DFT results

## VMoO5 [P4/n], sheet, 1 layer
r2SCAN+rVV10 results
electron affinity: 5.50 eV

## hafnium orthosilicate (HfSiO4) [Cmmm], (010) surface, thickness t = 9.8 Å
HSE06@PBE results
electron affinity: 4.96 eV

## TiZrHfSe6 [P3m1]
rev-vdW-DF2 results
remark: doubtful: it includes the strain energy of another functional's geometry
formation energy from the elements: -1.27 eV per atom

## (001) β-silver(I) telluride surface, thickness t = 11.4 Å
PBEsol results
work function Φ: 4.19 eV

## ScAgS2 [R3m], neutral missing S atom (4-fold site), 28-atom simulation cell, with respect to the elemental phases
MACE-MPA-0 (machine-learned potential) results
formation enthalpy: 2.84 eV

## FeB-type YNi [Pnma], (001) surface, 8.1 Å film
PBEsol results
work function Φ: 3.14 eV

## (110) zircon-type lutetium vanadate surface, thickness t = 10.0 Å
PBE results
valence band maximum below the vacuum level: 7.60 eV

## WGeSi, (110) slab, ca. 9 Å thick
PBEsol results
calculated energy band gap: 0.00 eV

## ordered SrHf0.5Ti0.5O3 [I4/m], Nb replacing Hf, substituted fraction x = 1/4
PBE results
remark: doubtful: the moment doesn't fit the electron count, so bands are partly filled on this k-mesh
total magnetic moment per cell: 0.545 μ_B
maximum atom-resolved spin moment: 0.166 μ_B

## WCu2P2Cl2 [Fmm2]
PBE0 results
calculated lowest direct band-gap energy E_dir: 2.317 eV

## BiBr3 [C2/m]
rev-vdW-DF2 results
formation energy from the elements: -0.99 eV per atom
expt.: BiBr3 (P21/c): formation enthalpy -276.1 kJ/mol, or -0.7154 eV/atom (298 K)

## (11-20) Zn2CdTe3 surface [P3m1], thickness t = 4.5 Å
PBEsol results
remark: doubtful: it includes the strain energy of another functional's geometry
γ_surf: 0.32 J/m2